DFT results

With rev-vdW-DF2, we obtain for ZnSn3O4 [P4mm] a volume of 17.7 Å³ per atom.
Calculations on WRe3O12 [Pmm2] with vdW-DF-cx yield a theoretical band gap of 0.00 eV.